Simulation summary

Within r2SCAN meta-GGA, 6H-MgRbF3 (+2.4% biaxial strain in the (0001) plane) is found to have a calculated lowest direct bandgap of 7.675 eV.
Within DFT (PBE), a 2D form of Bi2Sb4Se6Te3 (+1.2% biaxial strain in its plane) is found to have a calculated lowest direct bandgap of 0.965 eV.